First-principles data

When an O atom (bonded to 2 Ga and 1 Zn at 1.82 to 2.03 Å) in amorphous Ga-Zn oxide (Ga:Zn = 5:1) (defect-free, quenched sample 4) is calculated with HSE06 on r2SCAN geometries (remark: such values missed their lab check; a learned potential made the glass), the nuclear quadrupole coupling constant C_Q of ¹⁷O is 4.31 MHz.

When a C substitutional neighboring a Bi substitutional in Si (total magnetic moment 1 μB for q = 0 and 0 μB for q = -1) is calculated with HSE06 (remark: such barriers missed their lab check, and real ones can be far lower), the classical barrier to electron trapping by the defect in charge state 0, from configuration-coordinate curves is 0.00 eV, the Marcus barrier height for electron trapping at the defect with charge 0 is 0.00 eV and the Marcus hole-capture barrier, q = -1 is 1.29 eV.

When Ni on Al's site in α-Al2O3 (R-3c) (charge -2, spin 1/2, about C1 symmetry, nucleus: O with 3 Al at 1.78 to 1.86 Å and 1 Ni at 1.98 Å, 1.98 Å from the atom with the most spin) is calculated with HSE06, the ¹⁷O isotropic hyperfine coupling constant is -9.76 MHz, the A_dip(¹⁷O) (A∥ = A_iso + 2A_dip) is -2.74 MHz, the electric quadrupole interaction constant eQV_zz/h of O-17 is 2.11 MHz, the asymmetry parameter of the electric-field-gradient (EFG) tensor is 0.80, the Voronoi atomic spin population ρ is 0.007 electrons and the integrated s spin density inside the atomic PAW sphere is 0.001 electrons.

We ran r2SCAN on brittle cleavage along a (100) sheet of Ga solutes occupying Cu lattice sites in Cu (Fm-3m) (3.92 Ga atoms/nm² (1 per 4 primitive surface cells), charge-neutral supercell, cleaved between atomic layers 1.79 Å apart) and found that its rigid decohesion energy at an opening of 0.25 Å is 0.252 J/m^2, its rigid decohesion energy at an opening of 0.45 Å is 0.643 J/m^2, its rigid decohesion energy at an opening of 0.55 Å is 0.860 J/m^2, its rigid decohesion energy at an opening of 0.65 Å is 1.078 J/m^2, its rigid decohesion energy at an opening of 0.9 Å is 1.589 J/m^2 and its rigid decohesion energy at an opening of 1.4 Å is 2.344 J/m^2.

We ran r2SCAN+rVV10//rev-vdW-DF2 on hydrogen-assisted abstraction MoBr4* + H* → MoBr3* + HBr* on Mo(110) precovered with 10.7 H per nm² (1.12 nm² surface supercell) (remark: the same calculation in rev-vdW-DF2 missed its lab check on clean surfaces' barriers; it may split as it lands; the barrier may be too high, as the path starts above the reactants' lowest state; no saddle, and the path may rise further) and found that its proposed-path barrier height with the reactants adsorbed far apart as the zero of energy is 3.54 eV.

When Si2H6 on aminated m-HfO2(001) (3.8 bridging NH2 and 3.8 bridging OH per nm²) (adsorbed without dissociation, 0.95/nm²) is calculated with RPBE-D3//r2SCAN+rVV10 (remark: not checked against measurements; the surface is metastable, as it has a lower form), the E_ads (negative for stable adsorption) is -0.48 eV.

We ran r2SCAN on HSE06 geometries on La incorporated on the Zr sublattice neighboring Ga incorporated on the Hf sublattice in HfO4Zr (Pc) (polar orthorhombic phase, Hf and Zr in alternate (001) planes, charge -1, spin 1/2, about C1 symmetry, nucleus: O with 1 Ga at 1.93 Å, 1 Zr at 2.10 Å, 1 O at 2.13 Å and 1 La at 2.43 Å, 2.13 Å from the atom with the most spin) (remark: this charge is never the stable one; in a test radical the isotropic part was over 25% off the all-electron value) and found that its ¹⁷O isotropic hyperfine coupling constant is -76.9 MHz and its A_dip(¹⁷O) (A∥ = A_iso + 2A_dip) is -68.9 MHz.

When Co incorporated on the Hf sublattice in CHf (Fm-3m) (Δμ_i ≤ 0 and vacancy E_f ≥ 0 as the only bounds on the rich limits, no limits from other compounds) is calculated with r2SCAN (remark: not checked against measurements), the Co impurity formation energy in the Hf-rich limit, referenced to bulk Co is 5.00 eV and the Co impurity formation energy in the C-rich limit, referenced to bulk Co is 3.55 eV.

We ran HSE06 on an O vacancy neighboring Na incorporated on the Zn sublattice in OZn (total magnetic moment 0 μB for q = +1 and 1 μB for q = 0) (remark: one charge is never the lowest (negative U)) and found that its (+/0) CTL above the VBM is 2.37 eV and its (+/0) CTL below the CBM is 0.17 eV.

We ran RPBE at r2SCAN's lattice on a N interstitial defect in AsGa (charge -1, Cs symmetry, local vibrational mode: the highest of 3) and found that its harmonic frequency calculated in the 64-atom host supercell with one k-point is 768 cm⁻¹.

When a Ga atom (bonded to 4 O; 3.62 Å from the defect) at interstitial H (charge +1; as a hydroxyl; nearest metals Ga at 2.4 Å, Ga at 2.5 Å, In at 3.0 Å, Ga at 3.2 Å and Ga at 3.3 Å) in amorphous In-Ga oxide (In:Ga = 1:2) is calculated with HSE06 on r2SCAN geometries (remark: such values missed their lab check; a learned potential made the glass; includes a lasting rearrangement of the glass), the quadrupole interaction constant C_Q of the ⁷¹Ga nucleus is 16.6 MHz.

We ran r2SCAN+rVV10//rev-vdW-DF2 on the reaction Al(CH3CH(CH2)CH3)2I* → Al(CH3CH(CH2)CH3)I* + CH3CH(CH2)CH3* on Al/Cu-terminated θ-CuAl2(101) (remark: the same calculation in rev-vdW-DF2 missed its lab check) and found that its activation energy (E_a) relative to the adsorbed reactant state is 0.19 eV and its apparent activation energy relative to the gas-phase reactant is -1.51 eV.